First-principles data

LDA run on Au4SrP2 (space group R-3m) finished: energy of formation = -0.3 eV/atom
r²SCAN run on Au₂CuSn₃ (space group P3̄m1), -2% uniaxial strain along [1-100] finished: density of states within about 0.4 eV of the Fermi level = 0.323 states/eV per atom
SevenNet-l3i5 (machine-learned potential) run on BaFe2HfO6 (space group P4/mmm) (remark: without LO-TO splitting) finished: top optical phonon = 810 cm-1
PBE+D3(BJ) run on AuInI4 (space group P-3m1) finished: density = 6.788 g/cm³, mean distance to the nearest neighbour = 3.008 Å, lattice constant a = 4.213 Å, lattice constant c = 26.08 Å, mean distance from the Au site to its 6 nearest neighbours = 2.926 Å
LDA run on C54 titanium disilicide, -2.4% uniaxial strain along [100] finished: density of states within about 0.2 eV of the Fermi level = 0.362 states/eV per atom, energy relative to the unstrained cell = 8.898 meV/atom, uniaxial stress, positive in tension = -8.436 GPa
r²SCAN run on RbCoVO₄ (space group Pna2₁) finished: net moment = 0.0 μB/atom
MACE-MPA-0 (machine-learned potential) run on Fe₄RhCo₃ (space group P4/mmm), -1.2% biaxial strain in the (001) plane finished: energy relative to the unstrained cell = 2.738 meV/atom, mean in-plane stress, positive in tension = -2.881 GPa
r²SCAN run on PdNi3Al4 (space group P4/mmm) finished: density of states within about 0.2 eV of the Fermi level = 0.375 states/eV per atom